Relaxed structures from a DFT study of these cases:
- a 2-atom Mg cluster on Ru(0001), with a full layer of H in fcc hollows
- a single Mg adatom on Ru(0001), with a full layer of H in fcc hollows
- a 3-atom Mg cluster on Ru(0001), with a full layer of H in fcc hollows
- a 4-atom Mg cluster on Ru(0001), with a full layer of H in fcc hollows
- a 5-atom Mg cluster on Ru(0001), with a full layer of H in fcc hollows
- a 6-atom Mg cluster on Ru(0001), with a full layer of H in fcc hollows

They can include metastable forms and reference structures, such as a clean host or a free molecule. Learned potentials proposed many of the starting structures, and made any amorphous part.

A slab (H16Mg6Ru64), relaxed in r2SCAN+rVV10 with the first 32 atoms held:
86
Lattice="10.788 0 0 -5.394 9.3427 0 0 0 25.9" pbc="T T F"
Ru -0.002 1.559 2
Ru 2.695 1.559 2
Ru 5.392 1.559 2
Ru 8.089 1.559 2
Ru -1.35 3.894 2
Ru 1.347 3.894 2
Ru 4.044 3.894 2
Ru 6.741 3.894 2
Ru -2.699 6.23 2
Ru -0.002 6.23 2
Ru 2.695 6.23 2
Ru 5.392 6.23 2
Ru -4.047 8.566 2
Ru -1.35 8.566 2
Ru 1.347 8.566 2
Ru 4.044 8.566 2
Ru 1.347 0.78 4.126
Ru 4.044 0.78 4.126
Ru 6.741 0.78 4.126
Ru 9.438 0.78 4.126
Ru -0.002 3.116 4.126
Ru 2.695 3.116 4.126
Ru 5.392 3.116 4.126
Ru 8.089 3.116 4.126
Ru -1.35 5.452 4.126
Ru 1.347 5.452 4.126
Ru 4.044 5.452 4.126
Ru 6.741 5.452 4.126
Ru -2.699 7.787 4.126
Ru -0.002 7.787 4.126
Ru 2.695 7.787 4.126
Ru 5.392 7.787 4.126
Ru 0.004 1.562 6.234
Ru 2.695 1.557 6.229
Ru 5.387 1.562 6.234
Ru 8.089 1.561 6.214
Ru -1.346 3.89 6.221
Ru 1.345 3.896 6.229
Ru 4.045 3.896 6.229
Ru 6.736 3.89 6.221
Ru -2.699 6.23 6.234
Ru 0.004 6.229 6.221
Ru 2.695 6.224 6.234
Ru 5.386 6.229 6.221
Ru -4.049 8.572 6.221
Ru -1.349 8.572 6.221
Ru 1.345 8.565 6.214
Ru 4.045 8.565 6.215
Ru 8.089 3.141 8.313
Ru -1.375 5.466 8.323
Ru 6.764 5.466 8.323
Ru -2.699 7.76 8.323
Ru -0.024 7.775 8.313
Ru 5.413 7.775 8.312
Ru 1.348 0.759 8.382
Ru 4.042 0.759 8.382
Ru 6.761 0.769 8.361
Ru 9.417 0.769 8.361
Ru -0.02 3.128 8.382
Ru 2.695 3.116 8.408
Ru 5.41 3.127 8.382
Ru 1.327 5.461 8.382
Ru 4.062 5.461 8.382
Ru 2.695 7.811 8.362
H 8.089 0.002 9.443
H 1.346 2.338 9.383
H 4.043 2.338 9.384
H 6.789 2.339 9.368
H 9.389 2.339 9.367
H -2.699 4.676 9.386
H -0.044 4.697 9.385
H 2.695 4.673 9.383
H 5.434 4.698 9.385
H -4.046 7.008 9.385
H -1.353 7.008 9.386
H 1.321 7.05 9.368
H 4.068 7.05 9.367
H -2.699 9.297 9.386
H 0.021 9.302 9.368
H 5.368 9.302 9.367
Mg -0.273 1.403 10.787
Mg 5.661 1.403 10.787
Mg 2.694 6.544 10.788
Mg 2.695 1.361 10.894
Mg 1.174 3.994 10.893
Mg 4.214 3.995 10.892

A slab (H16Mg6Ru64), relaxed in r2SCAN+rVV10 with the first 32 atoms held:
86
Lattice="10.788 0 0 -5.394 9.3427 0 0 0 25.9" pbc="T T F"
Ru -0.002 1.559 2
Ru 2.695 1.559 2
Ru 5.392 1.559 2
Ru 8.089 1.559 2
Ru -1.35 3.894 2
Ru 1.347 3.894 2
Ru 4.044 3.894 2
Ru 6.741 3.894 2
Ru -2.699 6.23 2
Ru -0.002 6.23 2
Ru 2.695 6.23 2
Ru 5.392 6.23 2
Ru -4.047 8.566 2
Ru -1.35 8.566 2
Ru 1.347 8.566 2
Ru 4.044 8.566 2
Ru 1.347 0.78 4.126
Ru 4.044 0.78 4.126
Ru 6.741 0.78 4.126
Ru 9.438 0.78 4.126
Ru -0.002 3.116 4.126
Ru 2.695 3.116 4.126
Ru 5.392 3.116 4.126
Ru 8.089 3.116 4.126
Ru -1.35 5.452 4.126
Ru 1.347 5.452 4.126
Ru 4.044 5.452 4.126
Ru 6.741 5.452 4.126
Ru -2.699 7.787 4.126
Ru -0.002 7.787 4.126
Ru 2.695 7.787 4.126
Ru 5.392 7.787 4.126
Ru -0.002 1.559 6.229
Ru 2.698 1.559 6.225
Ru 5.393 1.552 6.221
Ru 8.092 1.552 6.228
Ru -1.345 3.897 6.222
Ru 1.342 3.894 6.226
Ru 4.042 3.893 6.218
Ru 6.742 3.898 6.219
Ru -2.697 6.231 6.237
Ru 0 6.228 6.22
Ru 2.693 6.235 6.234
Ru 5.39 6.228 6.22
Ru -4.046 8.569 6.23
Ru -1.349 8.57 6.233
Ru 1.349 8.568 6.226
Ru 4.041 8.564 6.219
Ru 2.701 3.146 8.313
Ru 8.088 3.117 8.324
Ru 1.355 5.43 8.32
Ru 4.049 5.42 8.32
Ru 6.717 5.47 8.324
Ru -2.695 7.787 8.338
Ru 1.376 0.772 8.367
Ru 4.026 0.778 8.366
Ru 6.751 0.78 8.363
Ru 9.434 0.774 8.369
Ru 0.003 3.131 8.39
Ru 5.386 3.146 8.35
Ru -1.35 5.473 8.379
Ru -0.021 7.777 8.376
Ru 2.695 7.782 8.384
Ru 5.412 7.762 8.358
H 6.777 2.394 9.336
H 8.046 4.722 9.344
H 4.066 6.939 9.345
H 2.691 0.041 9.427
H 8.1 0.034 9.421
H 1.407 2.348 9.367
H 9.399 2.308 9.383
H 4.025 2.359 9.389
H 5.397 4.623 9.414
H -0.008 4.695 9.423
H 2.691 4.678 9.394
H -1.322 6.989 9.431
H 1.316 6.952 9.371
H 6.706 7.017 9.407
H -5.333 9.292 9.394
H -0.068 9.322 9.408
Mg 5.468 1.856 10.749
Mg -1.536 3.998 10.745
Mg 0.194 1.582 10.761
Mg 4.208 8.276 10.799
Mg 1.237 8.419 10.763
Mg 8.213 1.392 11.82

A slab (H16Mg6Ru64), relaxed in r2SCAN+rVV10 with the first 32 atoms held:
86
Lattice="10.788 0 0 -5.394 9.3427 0 0 0 25.9" pbc="T T F"
Ru -0.002 1.559 2
Ru 2.695 1.559 2
Ru 5.392 1.559 2
Ru 8.089 1.559 2
Ru -1.35 3.894 2
Ru 1.347 3.894 2
Ru 4.044 3.894 2
Ru 6.741 3.894 2
Ru -2.699 6.23 2
Ru -0.002 6.23 2
Ru 2.695 6.23 2
Ru 5.392 6.23 2
Ru -4.047 8.566 2
Ru -1.35 8.566 2
Ru 1.347 8.566 2
Ru 4.044 8.566 2
Ru 1.347 0.78 4.126
Ru 4.044 0.78 4.126
Ru 6.741 0.78 4.126
Ru 9.438 0.78 4.126
Ru -0.002 3.116 4.126
Ru 2.695 3.116 4.126
Ru 5.392 3.116 4.126
Ru 8.089 3.116 4.126
Ru -1.35 5.452 4.126
Ru 1.347 5.452 4.126
Ru 4.044 5.452 4.126
Ru 6.741 5.452 4.126
Ru -2.699 7.787 4.126
Ru -0.002 7.787 4.126
Ru 2.695 7.787 4.126
Ru 5.392 7.787 4.126
Ru -0.002 1.561 6.224
Ru 2.698 1.562 6.224
Ru 5.389 1.555 6.218
Ru 8.094 1.555 6.225
Ru -1.343 3.897 6.22
Ru 1.344 3.895 6.235
Ru 4.041 3.896 6.215
Ru 6.741 3.9 6.217
Ru -2.7 6.229 6.238
Ru 0 6.229 6.223
Ru 2.693 6.233 6.236
Ru 5.39 6.227 6.223
Ru -4.049 8.567 6.232
Ru -1.349 8.569 6.239
Ru 1.349 8.56 6.221
Ru 4.041 8.564 6.223
Ru 4.019 0.787 8.335
Ru 6.738 0.772 8.332
Ru 2.715 3.135 8.323
Ru 8.096 3.124 8.321
Ru 1.354 5.445 8.33
Ru 4.04 5.423 8.323
Ru 6.72 5.471 8.33
Ru -2.695 7.785 8.34
Ru 1.378 0.776 8.365
Ru 9.442 0.776 8.36
Ru -0.001 3.129 8.393
Ru 5.369 3.132 8.365
Ru -1.351 5.472 8.382
Ru -0.02 7.777 8.382
Ru 2.686 7.78 8.391
Ru 5.411 7.762 8.363
H 6.792 2.324 9.228
H 2.678 0.03 9.415
H 5.331 0.005 9.363
H 8.101 0.05 9.394
H 9.398 2.301 9.387
H 1.417 2.358 9.359
H 4.105 2.37 9.436
H 5.397 4.605 9.431
H -0.007 4.701 9.427
H 2.689 4.678 9.397
H 8.049 4.724 9.354
H 4.062 6.936 9.355
H -1.326 6.995 9.433
H 1.317 6.989 9.419
H 6.707 7.012 9.413
H -5.325 9.3 9.397
Mg -1.543 3.958 10.75
Mg 0.255 1.583 10.768
Mg 4.162 8.31 10.775
Mg 1.202 8.648 10.752
Mg 5.99 2.58 10.916
Mg 8.388 1.367 12.082

A slab (H16Mg6Ru64), relaxed in RPBE with the first 32 atoms held:
86
Lattice="10.788 0 0 -5.394 9.3427 0 0 0 25.9" pbc="T T F"
Ru -0.002 1.559 2
Ru 2.695 1.559 2
Ru 5.392 1.559 2
Ru 8.089 1.559 2
Ru -1.35 3.894 2
Ru 1.347 3.894 2
Ru 4.044 3.894 2
Ru 6.741 3.894 2
Ru -2.699 6.23 2
Ru -0.002 6.23 2
Ru 2.695 6.23 2
Ru 5.392 6.23 2
Ru -4.047 8.566 2
Ru -1.35 8.566 2
Ru 1.347 8.566 2
Ru 4.044 8.566 2
Ru 1.347 0.78 4.126
Ru 4.044 0.78 4.126
Ru 6.741 0.78 4.126
Ru 9.438 0.78 4.126
Ru -0.002 3.116 4.126
Ru 2.695 3.116 4.126
Ru 5.392 3.116 4.126
Ru 8.089 3.116 4.126
Ru -1.35 5.452 4.126
Ru 1.347 5.452 4.126
Ru 4.044 5.452 4.126
Ru 6.741 5.452 4.126
Ru -2.699 7.787 4.126
Ru -0.002 7.787 4.126
Ru 2.695 7.787 4.126
Ru 5.392 7.787 4.126
Ru 0.003 1.562 6.286
Ru 2.695 1.557 6.281
Ru 5.388 1.562 6.286
Ru 8.089 1.558 6.264
Ru -1.346 3.889 6.266
Ru 1.345 3.895 6.281
Ru 4.045 3.895 6.281
Ru 6.736 3.889 6.266
Ru -2.699 6.23 6.279
Ru 0.006 6.229 6.266
Ru 2.695 6.225 6.286
Ru 5.385 6.229 6.266
Ru -4.05 8.573 6.266
Ru -1.348 8.573 6.266
Ru 1.348 8.566 6.264
Ru 4.043 8.566 6.264
Ru 8.089 3.136 8.397
Ru -1.369 5.462 8.407
Ru 6.76 5.462 8.407
Ru -2.699 7.766 8.407
Ru -0.019 7.777 8.397
Ru 5.41 7.777 8.397
Ru 1.348 0.759 8.485
Ru 4.043 0.759 8.485
Ru 6.758 0.77 8.469
Ru 9.421 0.77 8.469
Ru -0.019 3.127 8.485
Ru 2.695 3.116 8.512
Ru 5.41 3.127 8.485
Ru 1.329 5.461 8.485
Ru 4.062 5.461 8.485
Ru 2.696 7.807 8.469
H 1.347 2.337 9.516
H 4.044 2.337 9.516
H 6.799 2.352 9.498
H 9.38 2.352 9.498
H -2.699 4.677 9.477
H -0.056 4.704 9.514
H 2.696 4.673 9.516
H 5.447 4.704 9.514
H -4.044 7.007 9.477
H -1.353 7.007 9.477
H 1.305 7.052 9.498
H 4.085 7.052 9.499
H -2.699 9.282 9.514
H 0.015 9.287 9.498
H 5.376 9.287 9.498
H 8.089 0.002 9.568
Mg -0.281 1.397 10.95
Mg 5.671 1.398 10.95
Mg 2.695 6.553 10.95
Mg 2.695 1.345 11.065
Mg 1.161 4.002 11.065
Mg 4.229 4.002 11.065

A slab (H16Mg6Ru64), relaxed in PBEsol with the first 32 atoms held:
86
Lattice="10.788 0 0 -5.394 9.3427 0 0 0 25.9" pbc="T T F"
Ru -0.002 1.559 2
Ru 2.695 1.559 2
Ru 5.392 1.559 2
Ru 8.089 1.559 2
Ru -1.35 3.894 2
Ru 1.347 3.894 2
Ru 4.044 3.894 2
Ru 6.741 3.894 2
Ru -2.699 6.23 2
Ru -0.002 6.23 2
Ru 2.695 6.23 2
Ru 5.392 6.23 2
Ru -4.047 8.566 2
Ru -1.35 8.566 2
Ru 1.347 8.566 2
Ru 4.044 8.566 2
Ru 1.347 0.78 4.126
Ru 4.044 0.78 4.126
Ru 6.741 0.78 4.126
Ru 9.438 0.78 4.126
Ru -0.002 3.116 4.126
Ru 2.695 3.116 4.126
Ru 5.392 3.116 4.126
Ru 8.089 3.116 4.126
Ru -1.35 5.452 4.126
Ru 1.347 5.452 4.126
Ru 4.044 5.452 4.126
Ru 6.741 5.452 4.126
Ru -2.699 7.787 4.126
Ru -0.002 7.787 4.126
Ru 2.695 7.787 4.126
Ru 5.392 7.787 4.126
Ru 0.004 1.562 6.227
Ru 2.695 1.557 6.223
Ru 5.387 1.562 6.227
Ru 8.089 1.56 6.21
Ru -1.346 3.89 6.213
Ru 1.345 3.896 6.223
Ru 4.045 3.896 6.223
Ru 6.737 3.89 6.213
Ru -2.699 6.23 6.224
Ru 0.005 6.229 6.213
Ru 2.695 6.224 6.228
Ru 5.386 6.229 6.213
Ru -4.049 8.572 6.213
Ru -1.348 8.572 6.213
Ru 1.346 8.565 6.21
Ru 4.045 8.565 6.21
Ru 6.76 0.769 8.35
Ru 9.418 0.769 8.35
Ru 8.089 3.141 8.299
Ru -1.375 5.466 8.307
Ru 6.765 5.466 8.307
Ru -2.699 7.759 8.307
Ru -0.023 7.775 8.299
Ru 5.414 7.775 8.299
Ru 1.348 0.758 8.367
Ru 4.042 0.758 8.367
Ru -0.02 3.128 8.367
Ru 2.695 3.116 8.391
Ru 5.41 3.128 8.367
Ru 1.327 5.461 8.367
Ru 4.063 5.461 8.367
Ru 2.695 7.81 8.35
H 8.089 0.002 9.431
H 1.348 2.338 9.364
H 4.043 2.338 9.365
H 6.793 2.344 9.353
H 9.386 2.344 9.352
H -2.699 4.677 9.367
H -0.049 4.7 9.368
H 2.695 4.672 9.364
H 5.44 4.701 9.368
H -4.044 7.007 9.367
H -1.353 7.007 9.367
H 1.315 7.05 9.352
H 4.075 7.05 9.352
H -2.699 9.29 9.368
H 0.018 9.296 9.353
H 5.372 9.296 9.352
Mg -0.269 1.405 10.773
Mg 5.659 1.405 10.773
Mg 2.695 6.54 10.773
Mg 2.695 1.362 10.877
Mg 1.176 3.993 10.876
Mg 4.214 3.994 10.876

A slab (H16Mg6Ru64), relaxed in RPBE with the first 32 atoms held:
86
Lattice="10.788 0 0 -5.394 9.3427 0 0 0 25.9" pbc="T T F"
Ru -0.002 1.559 2
Ru 2.695 1.559 2
Ru 5.392 1.559 2
Ru 8.089 1.559 2
Ru -1.35 3.894 2
Ru 1.347 3.894 2
Ru 4.044 3.894 2
Ru 6.741 3.894 2
Ru -2.699 6.23 2
Ru -0.002 6.23 2
Ru 2.695 6.23 2
Ru 5.392 6.23 2
Ru -4.047 8.566 2
Ru -1.35 8.566 2
Ru 1.347 8.566 2
Ru 4.044 8.566 2
Ru 1.347 0.78 4.126
Ru 4.044 0.78 4.126
Ru 6.741 0.78 4.126
Ru 9.438 0.78 4.126
Ru -0.002 3.116 4.126
Ru 2.695 3.116 4.126
Ru 5.392 3.116 4.126
Ru 8.089 3.116 4.126
Ru -1.35 5.452 4.126
Ru 1.347 5.452 4.126
Ru 4.044 5.452 4.126
Ru 6.741 5.452 4.126
Ru -2.699 7.787 4.126
Ru -0.002 7.787 4.126
Ru 2.695 7.787 4.126
Ru 5.392 7.787 4.126
Ru -0.002 1.559 6.279
Ru 2.698 1.557 6.272
Ru 5.394 1.552 6.267
Ru 8.092 1.554 6.28
Ru -1.343 3.896 6.271
Ru 1.342 3.893 6.273
Ru 4.044 3.892 6.265
Ru 6.742 3.896 6.266
Ru -2.696 6.231 6.285
Ru -0.002 6.23 6.27
Ru 2.693 6.235 6.281
Ru 5.391 6.231 6.266
Ru -4.047 8.569 6.282
Ru -1.348 8.569 6.284
Ru 1.349 8.567 6.277
Ru 4.04 8.564 6.268
Ru 2.7 3.138 8.398
Ru 8.088 3.12 8.415
Ru 1.351 5.435 8.406
Ru 4.048 5.427 8.405
Ru 6.721 5.468 8.409
Ru -2.695 7.786 8.427
Ru 1.372 0.776 8.471
Ru 4.031 0.781 8.466
Ru 6.748 0.78 8.457
Ru 9.437 0.773 8.463
Ru 0.004 3.129 8.498
Ru 5.389 3.139 8.455
Ru -1.352 5.47 8.488
Ru -0.017 7.778 8.484
Ru 2.696 7.779 8.49
Ru 5.406 7.763 8.464
H 2.693 0.036 9.536
H 8.101 0.045 9.544
H 9.39 2.301 9.506
H 1.423 2.357 9.503
H 4.01 2.369 9.516
H 6.79 2.399 9.468
H 5.394 4.631 9.515
H 0.007 4.701 9.55
H 2.692 4.676 9.482
H 8.03 4.728 9.477
H 1.318 6.934 9.505
H 4.066 6.922 9.486
H 6.71 7.013 9.514
H -5.325 9.286 9.523
H -0.08 9.321 9.543
H -1.328 6.992 9.55
Mg 0.203 1.58 10.929
Mg 5.46 1.862 10.911
Mg -1.539 4.002 10.904
Mg 1.234 8.412 10.931
Mg 4.213 8.27 10.97
Mg 8.207 1.402 12.056

A slab (H16Mg6Ru64), relaxed in PBEsol with the first 32 atoms held:
86
Lattice="10.788 0 0 -5.394 9.3427 0 0 0 25.9" pbc="T T F"
Ru -0.002 1.559 2
Ru 2.695 1.559 2
Ru 5.392 1.559 2
Ru 8.089 1.559 2
Ru -1.35 3.894 2
Ru 1.347 3.894 2
Ru 4.044 3.894 2
Ru 6.741 3.894 2
Ru -2.699 6.23 2
Ru -0.002 6.23 2
Ru 2.695 6.23 2
Ru 5.392 6.23 2
Ru -4.047 8.566 2
Ru -1.35 8.566 2
Ru 1.347 8.566 2
Ru 4.044 8.566 2
Ru 1.347 0.78 4.126
Ru 4.044 0.78 4.126
Ru 6.741 0.78 4.126
Ru 9.438 0.78 4.126
Ru -0.002 3.116 4.126
Ru 2.695 3.116 4.126
Ru 5.392 3.116 4.126
Ru 8.089 3.116 4.126
Ru -1.35 5.452 4.126
Ru 1.347 5.452 4.126
Ru 4.044 5.452 4.126
Ru 6.741 5.452 4.126
Ru -2.699 7.787 4.126
Ru -0.002 7.787 4.126
Ru 2.695 7.787 4.126
Ru 5.392 7.787 4.126
Ru -0.004 1.558 6.22
Ru 2.695 1.558 6.21
Ru 5.394 1.554 6.213
Ru 8.089 1.556 6.236
Ru -1.351 3.893 6.22
Ru 1.342 3.894 6.208
Ru 4.046 3.891 6.21
Ru 6.744 3.893 6.218
Ru -2.698 6.231 6.225
Ru -0.001 6.228 6.21
Ru 2.696 6.236 6.217
Ru 5.392 6.23 6.214
Ru -4.048 8.569 6.224
Ru -1.35 8.566 6.221
Ru 1.35 8.571 6.23
Ru 4.041 8.563 6.216
Ru 4.022 0.771 8.34
Ru 2.696 3.149 8.293
Ru 5.384 3.142 8.34
Ru 1.366 5.436 8.296
Ru 4.051 5.425 8.306
Ru 6.724 5.468 8.316
Ru -2.699 7.782 8.326
Ru 5.41 7.763 8.348
Ru 1.369 0.774 8.353
Ru 6.74 0.782 8.364
Ru 9.442 0.78 8.369
Ru 0.018 3.129 8.351
Ru 8.082 3.122 8.367
Ru -1.354 5.478 8.354
Ru -0.018 7.776 8.358
Ru 2.695 7.768 8.369
H 1.422 2.357 9.348
H 3.976 2.366 9.337
H 4.072 6.927 9.34
H 2.696 0.025 9.404
H 8.088 0.006 9.376
H -1.345 2.335 9.355
H 6.719 2.424 9.38
H 0.041 4.716 9.358
H 2.694 4.675 9.371
H 5.393 4.652 9.388
H 8.05 4.729 9.357
H 1.318 6.93 9.352
H -1.336 6.989 9.413
H 6.724 7.014 9.39
H -5.307 9.288 9.378
H -0.117 9.281 9.383
Mg 5.187 1.65 10.731
Mg 0.24 1.604 10.801
Mg -1.346 4.14 10.753
Mg 4.198 8.3 10.809
Mg 1.2 8.351 10.806
Mg 8.096 1.558 10.992
